compound, symmetry, functional, formation energy referenced to the P4/nmm phases of CaCuTeF and CaAgTeF [meV per atom]
Ca2CuAgTe2F2, P-4m2, PET-MAD-S 1.6+D3(BJ) (machine-learned potential), 25.48